interstitially incorporated Ni in amorphous La2Si2O7, average of the lowest-energy sites of the cells; DFT-r2SCAN (remark: not checked against measurements; a learned potential made the glass); (3+/2+) level relative to the valence band maximum 0.49 eV; (2+/1+) level relative to the valence band maximum 2.07 eV; (1+/0) level relative to the valence band maximum 3.20 eV; (0/1-) level relative to the valence band maximum 4.13 eV
ordered GeSe0.25S0.75 (No. 2), Be_Ge, ordered compound, not a random alloy, Wyckoff site 2i, 3 × S at d_avg = 2.44 Å; r2SCAN+rVV10 with HSE06 band edges (remark: a lower state may be missing; a charge may not be stable); (0/2-) level relative to the valence band maximum 1.50 eV; (0/2-) level's depth below the conduction band minimum 0.11 eV
α-molybdenum trioxide (No. 62), W_i; DD-RSH-CAM (remark: a lower state may be missing; spin-orbit coupling matters here, and is left out; less sure for a partly filled d or f shell; a charge may not be stable; this method missed its lab check); (5+/4+) level relative to the valence band maximum 2.23 eV; (5+/4+) level's depth below the conduction band minimum 2.43 eV
wurtzite AlN (P63mc), Sc on Al's site next to a vacancy of Al, net spin 2 μB at charge +1 and 3 μB at charge 0, in a metastable form at charge 0; DD-r2SCAN (remark: the spin is unsure; may be a broken-symmetry spin state; the pair isn't bound at some charges); (1+/0) level relative to the valence band maximum 1.58 eV; (1+/0) level's depth below the conduction band minimum 5.07 eV